Computed values

a-Si$_{3}$N$_{4}$ with 4.3 NH$_{2}$/nm² and 4.3 NH/nm², reaction Ru(dmbd)(CO)3 → Ru(dmbd)(CO)2* + CO (Ru(dmbd)(CO)3 = tricarbonyl(2,3-dimethylbutadiene)ruthenium), 1.16 nm² supercell by r2SCAN+rVV10 (remark: its edge-sharing tetrahedra may be unusually reactive; one patch of a glass that a learned potential made; the slab has a lower form) => product-state length of the newly formed Ru–N bond 2.24 Å